First-principles data

With HSE06 on r²SCAN geometries, we obtain for an O atom (bonded to 1 In, 2 Ga and 1 Zn; 3.55 Å from the defect) at interstitial H (charge -1; as H on metal; nearest metals In at 1.8 Å, In at 2.8 Å, Zn at 3.1 Å, Ga at 3.1 Å and Zn at 3.3 Å) in amorphous InGaZnO₄ generated with a cooling rate of 270 K/ps (remark: such values missed their lab check; a learned potential made the glass; usually not the lowest form at this charge) a quadrupole coupling C_Q of ¹⁷O of -3.36 MHz.